DFT results

W-Ag compound WAg (space group Cmme), (010) surface plane, 8.9-Å-thick slab by EAM (force field) => surface energy σ 1.58 J m⁻²